Simulation summary

* YMgInGe2 (P3m1): HSE06 hybrid DFT computed bandgap 0.00 eV
* PaTl<sub>2</sub>CsBr<sub>8</sub> (#10): HSE06 hybrid DFT computed bandgap 2.17 eV
* Pt<sub>3</sub>RhLa<sub>2</sub>Sb<sub>4</sub> (#115): r2SCAN meta-GGA computed bandgap 0.00 eV
* MgAg<sub>2</sub>GeTe<sub>4</sub> (#121): HSE06 hybrid DFT computed bandgap 0.81 eV
* Mo<sub>5</sub>Nb<sub>4</sub>Ti (#123): r2SCAN meta-GGA computed bandgap 0.00 eV
* PuMnSrO<sub>6</sub> (#163): HSE06 hybrid DFT computed bandgap 2.61 eV
* PtRu (#59): HSE06 hybrid DFT computed bandgap 0.00 eV
* TmPm<sub>2</sub>Tl<sub>3</sub>Se<sub>6</sub> (#12): HSE06 hybrid DFT (remark: 4f levels left out) computed bandgap 1.66 eV
* Zn<sub>2</sub>Ni<sub>3</sub>Ge (#164): HSE06 hybrid DFT computed bandgap 0.00 eV
* RhNi<sub>2</sub>Sc<sub>4</sub> (#166): r2SCAN meta-GGA computed bandgap 0.00 eV
* CeCaNaCl<sub>6</sub> (#163): r²SCAN+U computed bandgap 2.16 eV
* Ag4BrF3 (Cmmm): HSE06 hybrid DFT computed bandgap 0.97 eV
* Ce3NCl3 (P21/m): HSE06 hybrid DFT computed bandgap 0.00 eV
* ordered Sn<sub>0.75</sub>Ge<sub>0.25</sub>Se (#31): HSE06 hybrid DFT computed bandgap 0.48 eV
* Cr<sub>5</sub>ZnS<sub>8</sub> (#119): HSE06 hybrid DFT computed bandgap 1.07 eV
* LaBaBr<sub>5</sub> (#15): HSE06 hybrid DFT computed bandgap 4.43 eV